We ran r²SCAN on Co₃FeGe₂ in Immm, #71 and found that its mean atomic volume is 11.7 Å^3/atom.
We ran r²SCAN on Mo₃Rh₅Ti₈ in Pm3̄m, #221 and found that its density is 8.24 g/cm^3, its formation energy with respect to competing phases is -63 meV/atom, its atomisation energy per atom is 5.75 eV/atom and its DOS at the Fermi level is 0.264 per eV per atom.
When Br₅Hg₂Rb in I4/mcm, #140 (NSP calculation) is calculated with r2SCAN+rVV10, the mean atomic volume is 34.8 Å^3/atom.
When TbPtSn in P63mc is calculated with a learned potential, on a structure that the potential relaxed and DFT didn't, the volume after relaxation with a machine-learning interatomic potential instead of DFT is 21.60 Å^3/atom, the formation energy from a machine-learning potential on its own relaxed structure without DFT relaxation is -1.091 eV/atom and the MLIP energy above competing phases (MLIP-relaxed structure, no DFT relaxation) is 79 meV/atom.
When AuTeTl in P6₃/mmc, #194 is calculated with r2SCAN+rVV10, the ε_d of occupied Au states is -4.45 eV.
When CuGe₆La₂Pt in P4mm, #99 is calculated with r²SCAN, the net magnetic moment μ is 0.00 μB/atom.
When Bi₂S₃Sn₂Te₂ in P3̄m1, #164 is calculated with r2SCAN+rVV10, the net magnetic moment μ is 0.00 μB/atom.
When B₂Cu₂S₅Zn in C222₁, #20 is calculated with GGA-PBE, the density is 4.05 g/cm^3, the formation energy with respect to competing phases is 22 meV/atom and the atomisation energy per atom is 4.02 eV/atom.
We ran PBEsol+DMFT at 600 K, paramagnetic on Na2NiIO6 in C2/c and found that its largest instantaneous local magnetic moment along one axis from DMFT is 1.35 μB, its largest screened local moment along one axis from paramagnetic DMFT is 1.0 μB and its DMFT band gap in the paramagnetic phase is 0.3 eV.
We ran DD-r2SCANH with spin-orbit coupling on cesium hexachloroniobate(V) (CsNbCl₆) in R3̄m, #166 and found that its DD-r²SCANH E_g(min. direct) − E_g(fundamental) is 0.19 eV.
When UAuSi in P63/mmc is calculated with GGA-PBE, the net magnetic moment μ is 0.00 μB/atom.
We ran GGA-PBE on EuInPt₂ in Pnma, #62 and found that its density is 12.11 g/cm^3, its formation energy with respect to competing phases is 79 meV/atom, its atomisation energy per atom is 4.58 eV/atom and its DOS at the Fermi level is 0.96 per eV per atom.
When CaCdPd₂ in Cmcm, #63 is calculated with r²SCAN, the incompressibility is 81 GPa.
We ran r2SCAN+rVV10 on DyNaS₂ in R3̄m, #166 (remark: 4f moments left out) and found that its net magnetic moment μ is 0.00 μB/atom.
We ran PBEsol, quasi-harmonic to first order on B₂LaLiO₅ in C222₁, #20 and found that its orientationally averaged linear TEC α at T = 300 K (GGA-PBEsol) is 13.2 10⁻⁶/K, its DFT-PBEsol average linear TEC in the range 300–1000 K is 15.1 10⁻⁶/K and its average Grüneisen parameter at 300 K (PBEsol) is 1.26.
When Ni3Sn-type lanthanum trialuminide is calculated with r²SCAN, the modulus of rigidity is 41.7 GPa and the elastic modulus (E) is 103 GPa.
When calcium pentafluoroaluminate (CaAlF₅) in C2/c, #15 is calculated with r²SCAN, the density is 3.37 g/cm^3 and the atomisation energy per atom is 5.40 eV/atom.
When FeLiNiO₄ in Imma, #74 is calculated with a study of an altermagnet's splitting in HSE06 (with r2SCAN's k-mesh correction) (remark: from a coarse k-mesh), the average altermagnetic spin splitting (HSE06) is 0.037 eV.
When NaO₆VW in P3, #143 (compare: mixture) is calculated with RPBE against the same mixture, the E_RPBE(compound) − E_RPBE(competing-phase mixture) is 67 meV/atom.
We ran GGA-PBE on barium gadolinium fluoride (BaGdF₅) in C2/c, #15 and found that its maximum atomic magnetic moment μ_max is 6.79 μB, its μ_0M is 0.00 T and its energy of the lowest non-ferromagnetic order relative to the ferromagnetic state is 0.0 meV per magnetic atom.
We ran r²SCAN on Ge₃Li₂Mg₅ in P3m1, #156 and found that its net magnetic moment μ is 0.00 μB/atom.
When Cr₂Mn₃O₆ in C2/m, #12 is calculated with r2SCAN+U (remark: the magnetic order is undecided), the maximum atomic magnetic moment μ_max is 4.21 μB, the μ_0M is 1.07 T and the energy of the lowest non-ferromagnetic order relative to the ferromagnetic state is -55 meV per magnetic atom.
When Ba4PdH2F6 in I4/mmm is calculated with r²SCAN, the mean atomic volume is 19.2 Å^3/atom.
When Ca2CoSnO6 in P21/c is calculated with GGA-PBE, the mean atomic volume is 11.6 Å^3/atom.
When Al₂SmZn₂ in I4/mmm, #139 is calculated with GGA-PBE (remark: 4f levels left out), the computed bandgap is 0.00 eV.
We ran r²SCAN on Au₄Cd₃Tb in Im3̄m, #229 (remark: 4f levels left out) and found that its computed bandgap is 0.00 eV.
When bismuth orthoborate (BiBO₃) in R3m, #160 is calculated with HSE06+D3, the formation energy per atom is -1.86 eV/atom.
We ran r2SCAN+U on LaNd3Fe4O12 in Pm and found that its mean atomic volume is 12.0 Å^3/atom.
We ran r²SCAN on F₆NaTl₂Y in Fm3̄m, #225 and found that its density is 6.17 g/cm^3, its formation energy with respect to competing phases is 41 meV/atom and its atomisation energy per atom is 4.58 eV/atom.
When BiO2 in C2/c is calculated with r²SCAN, the density is 9.34 g/cm^3, the formation energy with respect to competing phases is -1 meV/atom and the atomisation energy per atom is 3.75 eV/atom.
We ran GGA-PBE on Au₂LuYb in Fm3̄m, #225 and found that its computed bandgap is 0.00 eV.
When ordered AuIn₀.₅Ga₁.₅ in Pn3̄m, #224 is calculated with r²SCAN, the formation energy per atom is -0.21 eV/atom.